DFT results

Q: What does PBEsol give for a neutral Ti vacancy in Hf2TiCN2 (space group P-3m1) (24-atom cell, from the pure elements)?
A: The formation energy is 3.91 eV.

Task: estimate the PBEsol result for Zn substituting for Pd (next to 2 Cu, 2 In and 8 Pd) in tetragonal CuInPd$_{6}$ (space group P4/mmm, #123) (1 in every 24 substituted).
Answer: substitution energy E$_{sub}$ -0.87 eV